MgInBi [F-43m]
functional: r2SCAN+rVV10
real relative permittivity (n² − k²) at 633 nm: -24
imaginary part of the dielectric function at 633 nm: 18

VMnAs [P4/nmm]
functional: DFT-r2SCAN
arsenic 4p occupation number per atom: 4.1
As 4p-band center vs. EF (occupied states): -4.75 eV

KH2At [P21/m]
functional: r2SCAN+rVV10
effective mass of holes in the a direction: 0.67 m_0
m*h,b: 3.2 m_0

Ba3Ce2(CO3)5F2 [C2/m]
functional: r2SCAN+U
net magnetization: 0.065 T

MgInTe2 [R-3m]
functional: r2SCAN+rVV10
ηQ(Te): 0.00

scheelite-type NaLaMo2O8 [I-4]
functional: DFT-r2SCAN
B/G: 2.22
longitudinal speed of sound: 4.86 km s⁻¹
transverse wave speed cT: 2.58 km s⁻¹
Debye sound velocity vD: 2.88 km s⁻¹
Debye temperature θD: 358 K
κ_min: 0.97 W/m-K

FrCeAgS3 [Cmcm]
functional: r2SCAN+rVV10
centroid of the occupied S 3p PDOS (E_VBM = 0): -1.86 eV

CsAgBi2O4 [C2/m]
functional: r2SCAN+rVV10
effective mass of electrons: 0.74 m_0

Sr3Pd2Pt2Ga4 [P-3m1]
functional: DFT-r2SCAN
CIE 1976 lightness: 85
color coordinate a*: -4
b* (CIELAB color): 9
C*: 9

GaAlSn [P21/m]
functional: DFT-r2SCAN
computed fundamental gap including spin–orbit effects: 0.00 eV

Ta4NbSn2 [R-3m]
functional: DFT-r2SCAN
DOS at EF with SOC: 0.62 per eV per atom

MgAl6O10 [Cm]
functional: DFT-r2SCAN
average QTAIM atomic volume of Mg: 4.9 Å^3
average QTAIM atomic volume of Al: 3.3 Å^3
average QTAIM atomic volume of O: 13.4 Å^3

ordered K0.5Na0.5AlBr4 [R-3]
functional: r2SCAN+rVV10
electron effective mass in the ab plane: 0.35 m_0
electron mass parallel to the c-axis: 0.40 m_0

Y2WCrSi2C [Cm]
functional: DFT-r2SCAN
density of states at the Fermi level: 0.27 per eV per atom

Zn4Ga2Al [R-3m]
functional: DFT-r2SCAN
width of the energy range where the principal components of Re ε differ in sign: 0.00 eV
average interband dielectric loss factor ε″ over the 800–2500 nm band: 88

Y2AgAl [Fm-3m]
functional: DFT-r2SCAN
CIE 1976 lightness: 74
color coordinate a*: 2
b* (CIELAB color): 2
C*: 2

SrRh2Zn2 [I4/mmm]
functional: DFT-r2SCAN
unscreened free-carrier plasma energy ħω_p: 3.92 eV
lowest unscreened intraband plasma energy over electric-field directions: 3.31 eV
energy of the lowest plasmon mode: 11.26 eV
plasmonic quality factor −ε1/ε2 at 633 nm: 0.05
solar energy absorption of an opaque layer: 42 %
T_vis of a 10 nm film: 21 %

CaPd9In2 [P4/mmm]
functional: DFT-r2SCAN
bulk elastic modulus: 138 GPa

ZrTiCS [P-6m2]
functional: DFT-r2SCAN
rigidity modulus: 126 GPa
Young's modulus (Y): 305 GPa
Poisson's ratio σ: 0.21
crystal density: 5.43 g/cm3
bulk modulus B: 178 GPa
universal elastic anisotropy (AU): 0.09

Cu2ScTe3 [P21/m]
functional: r2SCAN+rVV10
mean atomic volume: 25.4 Å³/atom

Tl2AgSbBr6 [P21/c]
functional: r2SCAN+rVV10
Tl-site Vzz: -3.61 ×10²¹ V/m²
ηQ(Tl): 0.18
Ag-site Vzz: 1.29 ×10²¹ V/m²
ηQ(Ag): 0.69
Sb-site Vzz: 0.88 ×10²¹ V/m²
ηQ(Sb): 0.28

ordered K0.5Na0.5TlI2 [P2/m]
functional: r2SCAN+rVV10
VB1–VB2 splitting: 0.42 eV

Co4Ni3Pt [Pmma]
functional: DFT-r2SCAN
3d-projected local density of states at the Fermi level per eV per cobalt atom: 0.69
3d-projected local density of states at the Fermi level per eV per nickel atom: 0.44
5d-projected local density of states at the Fermi level per eV per platinum atom: 0.23

Zr3Rh2AuAl3 [P-62m]
functional: DFT-r2SCAN
Al-site Vzz: 2.04 ×10²¹ V/m²
ηQ(Al): 0.77
absolute value of eQV_zz/h at the aluminum nucleus: 7.24 MHz
highest ν_NQR(Al): 1.99 MHz

LaNi3As2 [C2/m]
functional: DFT-r2SCAN
real relative permittivity (n² − k²) at 633 nm: 1.5
imaginary part of the dielectric function at 633 nm: 16

CaTiGeO5 [C2/c]
functional: DFT-r2SCAN
B/G: 3.34
longitudinal speed of sound: 6.45 km s⁻¹
transverse wave speed cT: 2.99 km s⁻¹
Debye sound velocity vD: 3.36 km s⁻¹
Debye temperature θD: 436 K
κ_min: 1.3 W/m-K

Ti4Ru3Ga [P4/mmm]
functional: DFT-r2SCAN
CIE 1976 lightness: 80
color coordinate a*: 1
b* (CIELAB color): -2
C*: 2

BaCuF4 [I4/mcm]
functional: DFT-r2SCAN
energy above the ground-state hull: 20 meV atom⁻¹
atomization energy per atom: 4.59 eV atom⁻¹
crystal density: 4.68 g/cm3

TeF4 [C2/c]
functional: r2SCAN+rVV10
E_f: -2.22 eV atom⁻¹
lab value: TeF4 (P212121): formation enthalpy = -1032.2 kJ/mol, or -2.1396 eV/atom (298 K)

KAc4F13 [I-4]
functional: DFT-r2SCAN
mean atomic volume: 15.6 Å³/atom

Mn2RhPt [P4/mmm]
functional: DFT-r2SCAN
mean atomic volume: 14.2 Å³/atom

LaMgPd2Si2 [P-3m1]
functional: DFT-r2SCAN
imaginary part of the dielectric constant due to interband transitions at 0.5 eV: 50
imaginary part of the dielectric constant due to interband transitions at 0.75 eV: 32
imaginary part of the dielectric constant due to interband transitions at 1 eV: 17
imaginary part of the dielectric constant due to interband transitions at 1.25 eV: 15
imaginary part of the dielectric constant due to interband transitions at 1.5 eV: 13
imaginary part of the dielectric constant due to interband transitions at 2 eV: 7.0